{"compound": "ordered GeS0.5Se0.5", "space_group": "P21/m", "system": "sheet, 4 layers", "method": "rev-vdW-DF2", "mean distance to the nearest neighbour [Å]": 2.489, "height between the outermost atoms [Å]": 18.54, "mean spacing of the layers [Å]": 5.326}